{"compound": "monoclinic Hf2ZrSn2S10", "space_group": "Cm", "system": "two-dimensional (2D) nanosheet, 2 layers", "method": "DFT (LDA)", "electron affinity [eV]": 6.16}
{"compound": "strontium monosulfide", "system": "(001) surface slab, about 15 Å thick, with Zn for the outermost Sr", "method": "HSEsol", "electron affinity [eV]": 5.98}
{"compound": "HgGeS", "system": "(11-20) surface slab, about 9 Å thick, with Sn for the outermost Ge", "method": "DFT-HSE06", "electron affinity [eV]": 3.87}
{"compound": "K2NaNbSe4", "system": "(100) surface slab, about 12 Å thick (on the ordered crystal's own axes), with Te for the outermost Se", "method": "DFT-r2SCAN", "electron affinity [eV]": 4.30}
{"compound": "rhombohedral ordered AlP0.4Sb0.6(11-20)", "space_group": "R3m", "system": "6.2 Å film", "method": "DFT-HSE06", "electron affinity [eV]": 4.83}
{"compound": "tetragonal WVO4(1 1 0)", "space_group": "I4_1md", "system": "9.4 Å film", "method": "DFT-HSE06", "remark": "doubtful", "electron affinity [eV]": 4.90}
{"compound": "BiSb3Se4Te2", "space_group": "Cm", "system": "sheet, 2 layers", "method": "HSE06@PBE", "remark": "doubtful", "electron affinity [eV]": 4.55}
{"compound": "trigonal HgSnS(11-20)", "space_group": "P3m1", "system": "5.9 Å film", "method": "DFT-PBEsol", "electron affinity [eV]": 3.74}
{"compound": "BiAsS3", "space_group": "Pnma", "system": "(010) surface, 3.8 Å film", "method": "DFT-r2SCAN", "electron affinity [eV]": 3.33}
{"compound": "rhombohedral sodium hexachlorozirconate(IV)", "space_group": "R-3", "system": "two-dimensional (2D) nanosheet, 3 layers", "method": "MS-PBEl", "electron affinity [eV]": 4.06}
{"compound": "monoclinic ordered In0.2Ga0.6Al0.2P(0 1 0)", "space_group": "Cm", "system": "5.9 Å film", "method": "DFT-HSE06", "electron affinity [eV]": 4.70}
{"compound": "monoclinic MgSbSe2I(1 0 0)", "space_group": "C2/m", "system": "19.8 Å film", "method": "DFT-HSE06", "electron affinity [eV]": 4.31}